Mo₂N₃ (space group Cm), (010) surface plane, 17.1 Å film
functional: hybrid DFT (HSE06)
electron work function: 4.1 eV

Ag₄Al₃ (space group Cm), (010) surface plane, 4.4 Å film
functional: hybrid DFT (HSE06)
electron work function: 4.4 eV

Rh₂Au₃Zn₄ (space group P3̄m1), (101̄0) surface plane, 14.8 Å film
functional: DFT (r2SCAN)
electron work function: 4.6 eV

YScN₂ (space group R3̄m), (101̄0) surface plane, 6.7 Å film
functional: DFT (r2SCAN)
remark: doubtful
electron work function: 3.2 eV

PdCu₅Zn₆ (space group Cmmm), (010) surface plane, 11.4 Å film
functional: DFT (r2SCAN)
electron work function: 4.5 eV

MgAg2Cu (space group I-4m2), (100) surface, 7.9 Å film
functional: DFT (PBEsol)
electron work function: 4.1 eV

W2IrRh, (110) film, about 8 Å thick, with Ni for the outermost Rh
functional: DFT (r2SCAN)
electron work function: 4.6 eV

AuSn (space group Pnma), (100) surface plane, 17.3 Å film
functional: r2SCAN+rVV10
electron work function: 4.4 eV

HfZrS₂Te₂, Bi_Te (next to 2 Hf and 1 Zr) in a sheet, 12.5% Bi
functional: DFT (r2SCAN)
electron work function: 5.2 eV

Ba₃Au₄ (space group Immm), (100) surface plane, 10.9 Å film
functional: DFT (r2SCAN)
electron work function: 2.9 eV

CoSb2-type IrN₂, (001) surface plane, 9.3 Å film
functional: TASK
electron work function: 4.8 eV

V₄W₃Mn (space group P4/mmm), (110) surface plane, 4.2 Å film
functional: DFT (PBEsol)
electron work function: 4.8 eV